Simulation summary

At the r²SCAN+U level, monoclinic KPbFeOF6 (#11) shows a volume of 16 Å³/atom.

At the r2SCAN meta-GGA level, tetragonal Ag2BiSbSe4 (#119) shows a field gradient Vzz (Bi) of -3.70 ×10²¹ V/m², a field gradient's asymmetry (Bi) of 0.00, a quadrupole coupling size (Bi) of 37.7 MHz, a highest NQR line (Bi) of 6.28 MHz, a field gradient Vzz (Sb) of 3.52 ×10²¹ V/m² and a field gradient's asymmetry (Sb) of 0.00.

According to r²SCAN+rVV10, orthorhombic TeF4 (#19) has a rms displacement along one axis at 0 K (Te) of 0.039 Å and a rms displacement along one axis at 0 K (F) of 0.071 Å.

According to GW (G0W0@r²SCAN), monoclinic AgZnInSe3 (#8) has a calculated band gap of 1.2 eV.

According to r2SCAN meta-GGA, CaPd2Au (P4/mmm) has a field gradient Vzz (Au) of -18.8 ×10²¹ V/m², a field gradient's asymmetry (Au) of 0.00, a quadrupole coupling size (Au) of 248 MHz and a highest NQR line (Au) of 124 MHz.

At the r2SCAN meta-GGA level, cubic TaMnFeGe (#216) shows an electron polaron mass of 0.42 m_e.

According to r²SCAN + spin-orbit coupling, YV2Ir2 (I4/mmm) has a magnetic anisotropy constant of -1.90 MJ/m³ and a magnetic anisotropy energy of -0.53 meV per magnetic atom.

According to r²SCAN+rVV10 shifted to the HSE06 gap, tetragonal FrAuPo2 (#127) has a direct absorption at 589 nm of 44 per μm and an efficiency of an ideal solar cell 0.5 μm thick by direct absorption of 19.8 %.

According to HSE06 hybrid DFT, triclinic LaBi6O4(PO4)4 (#2) has a calculated band gap of 1.2 eV.

At the r²SCAN + spin-orbit coupling level, MoFeNi2 (I4/mmm) shows an orbital moments (spins along c, Mo) of 0.011 μB, an orbital moments (spins along a, Mo) of 0.008 μB and an orbital moments (spins along a, Fe) of 0.045 μB.

At the r2SCAN meta-GGA level, tetragonal BaMgIr (#129) shows a field gradient's asymmetry (Ir) of 0.00, a quadrupole coupling size (Ir) of 141 MHz and a highest NQR line (Ir) of 70.5 MHz.

According to r²SCAN+U, orthorhombic AuV2O6 (#72) has a field gradient Vzz (Au) of 15.3 ×10²¹ V/m², a field gradient's asymmetry (Au) of 0.17, a quadrupole coupling size (Au) of 203 MHz and a highest NQR line (Au) of 102 MHz.

At the r2SCAN meta-GGA level, the Mössbauer hyperfine parameters of 197Au in tetragonal Ca5AuGa2 (#140) shows a quadrupole splitting (Au) of -0.88 mm/s, a field gradient Vzz (Au) of -8.30 ×10²¹ V/m² and a field gradient's asymmetry (Au) of 0.00.

At the r²SCAN + spin-orbit coupling level, orthorhombic Co2AlB2 (#65) shows an orbital moments (spins along c, Co) of 0.013 μB and an orbital moments (spins along [2 −3 0], Co) of 0.009 μB.

According to r²SCAN + spin-orbit coupling, orthorhombic MnAsSe (#31) has a magnetic anisotropy constant of 0.051 MJ/m³ and a magnetic anisotropy energy of 0.020 meV per magnetic atom.

According to r2SCAN meta-GGA, tetragonal ZnAl2GeN4 (#121) (remark: signs depend on the cell's orientation) has an ions' part of the Pockels coefficient (r41) of -0.57 pm/V and an ions' part of the Pockels coefficient (r63) of -0.52 pm/V.